Simulation summary

compound	symmetry	functional	calculated minimum direct energy gap [eV]
YMn₃O₅	P3m1	HSE06	1.77